Calculated properties

| formula | case | method | remark | result |
|---|---|---|---|---|
| gas-phase ion-pair formation e⁻ + Ni(MeCp) → Ni⁺ + MeCp⁻ + e⁻ | - | r2SCAN-D4//ωB97X-D3(BJ) | not checked against measurements | reaction threshold energy from thermochemistry at 0 K 9.40 eV |
| clean Cu(111) surface | reaction C2H3O2* + NH3 → AcOH + NH2* at a full inhibitor layer of acetic acid (bound by AcOH → C2H3O2* + ½ H2; 6.7 per nm²), at a gas pressure of 10 Pa, in a 1.48 nm² simulation cell | transition-state theory on r2SCAN+rVV10 | this method missed its lab check on layers' densities and losses; includes a rearrangement of the surface; other bonds change too | common logarithm of the net per-site reaction rate in s⁻¹ at 150 °C, competition from other reactions ignored -4.9; common logarithm of the net per-site reaction rate in s⁻¹ at 250 °C, competition from other reactions ignored -3.1; common logarithm of the net per-site reaction rate in s⁻¹ at 350 °C, competition from other reactions ignored -2.2; common logarithm of the net per-site reaction rate in s⁻¹ at 450 °C, competition from other reactions ignored -1.8 |
| amorphous Si3N4 with 4.3 NH2 and 4.3 NH per nm² | reaction N-H* + GeH4 → N-GeH3* + H2, 1.16 nm² cell | optB88-vdW//r2SCAN+rVV10 | r2SCAN+rVV10 missed its lab check on barriers; its edge-sharing tetrahedra may be unusually reactive; one patch of a glass that a learned potential made; the slab has a lower form | activation barrier relative to the adsorbed state 1.93 eV; transition-state energy relative to the separated reactants 1.53 eV |
| vacuum-separated HfO2 (001) slab containing 6 cation planes and constructed from the tetragonal structure (space group P42/nmc) | indexing cell 3.6 Å × 3.6 Å × 5.2 Å, HCl uptake of 1 per 25 Å² per side | r2SCAN on r2SCAN+rVV10 geometries | not checked against measurements | total energy of the corresponding bulk phase relative to the bulk m-phase (P21/c) 147.5 meV per cation |
| one Au atom on free-standing monolayer 1T-HfSe2 with one Se vacancy in the upper face | where it lands from below | r2SCAN+rVV10 | the spin state depends on the k-mesh | Hirshfeld moment on Au 0.00 μ_B; total spin moment M_tot 1 μ_B |
| surface step Al(CH3)3* + TiBr4* → Al(CH3)3Br* + TiBr3* on the aluminum-terminated (110) face of Al3Ti | - | harmonic transition-state theory on RPBE//rev-vdW-DF2 | the program warned about an electronic state | log10 of the forward reaction rate per site in s⁻¹ at unit coverages and 200 °C 1.3; log10 of the forward reaction rate per site in s⁻¹ at unit coverages and 300 °C 3.4; log10 of the forward reaction rate per site in s⁻¹ at unit coverages and 400 °C 4.8; 300 °C reverse rate constant per site at unit coverages, log10(k/s⁻¹) 2.3 |
| cyclo[C(C)CCCHCHCH] adsorbed on Ru(10-15) | - | rev-vdW-DF2 | - | shortest C–Ru bond length between adsorbate and surface 2.01 angstrom; r_max(C–C), adsorbate-internal bonds 1.46 angstrom |
| methylated a-SiO2 (SiOCH model) with 2.8 Si-CH3 and 1.4 OH per nm² | RuO4 adsorbed on a full inhibitor layer of octylphosphonic acid (bound by OctPO3H2 + OH* → PC8H18O3* + H2O; 0.7 per nm²), 1.45 nm² supercell | transition-state theory on HSE06-D3(BJ)//r2SCAN+rVV10 | not checked against measurements; one patch of a glass that a learned potential made; the slab may have a lower form; with estimated vibrations | activation energy of non-dissociative desorption at 250 °C (Arrhenius) 0.38 eV; log10[k_des,mol (s⁻¹)] at 150 °C 10.8; log10[k_des,mol (s⁻¹)] at 250 °C 11.7; log10[k_des,mol (s⁻¹)] at 350 °C 12.3 |